Q: What does HSE06 give for Mg2CuCsSe3 (No. 131)?
A: The theoretical band gap E<sub>g</sub> is 1.80 eV.

Task: estimate the HSE06 result for the Zr-Co-Bi compound ZrCoBi (F-43m).
Answer: theoretical band gap E<sub>g</sub> 1.31 eV

Q: What does PBE give for Si3B7C3P7 (R3m)?
A: The theoretical band gap E<sub>g</sub> is 0.00 eV.

Q: What does HSE06 give for the lithium silver bismuth selenide LiAgBi<sub>2</sub>Se<sub>4</sub> (P-3m1)?
A: The theoretical band gap E<sub>g</sub> is 1.18 eV.

Task: estimate the r2SCAN result for the Li-Rh-Cd compound Li<sub>2</sub>RhCd (F-43m).
Answer: theoretical band gap E<sub>g</sub> 0.00 eV

Task: estimate the PBE result for P<sub>2</sub>O<sub>5</sub> (phosphorus(V) oxide) (Fdd2).
Answer: theoretical band gap E<sub>g</sub> 5.22 eV
When P2O5 (amorphous) is measured, the optical gap is 8.6 eV (UV absorption edge).

Q: What does r2SCAN give for A-site-ordered perovskite CCTO?
A: The theoretical band gap E<sub>g</sub> is 1.23 eV.
In the lab, CaCu3Ti4O12 (Im-3) shows a band gap of 1.27 eV (indirect).

Q: What does r²SCAN+rVV10 give for Na<sub>2</sub>Al<sub>2</sub>As<sub>2</sub>O<sub>7</sub> (P-3m1)?
A: The theoretical band gap E<sub>g</sub> is 4.62 eV.